Calculated properties

* a-As6Se83Si11: r2SCAN+rVV10 (remark: a learned potential made the glass; this method failed its lab check; its conductivities tend to be low) κ at 300 K in the Allen-Feldman model 0.129 W/m·K, thermal diffusivity D at T = 300 K 0.104 mm²/s
* amorphous Zr77Al23 oxide: r2SCAN+rVV10 (remark: a learned potential made the glass) density ρ 5.06 g/cm^3